Simulation summary

formula & case & functional & remark & activation barrier in the backward direction from an intermediate [eV] \\
\hline
β-Si$_3$N$_4$(0001) with surface group densities of 6.0 nm⁻² for NH$_2$ and 6.0 nm⁻² for NH & etch step (*N)2(*NH)SiF + HCl(g) + NH3(g) → (*N)2SiClF···*NH2 + NH3(g) (HCl adding across the Si-N back bond (to *NH), with NH3 as the proton's relay), 1.50 nm² slab model & HSE06-D3(BJ)//r2SCAN+rVV10 & r2SCAN+rVV10 missed its lab check on barriers; a higher saddle may lie on the way; the saddle covers only a later part of the step; the saddle covers only part of the step & 1.84 \\